DFT results

substitutional point defect Ru_N in an unsupported h-BN monolayer
functional: r2SCAN+rVV10
remark: depends on the cell's size; a lower bound, as the guest's own compounds aren't counted; not checked against measurements
E^f[D^0] at the B-rich limit, with hcp Ru as the Ru reservoir: 5.75 eV
E^f[D^0] at the N-rich limit, with hcp Ru as the Ru reservoir: 8.44 eV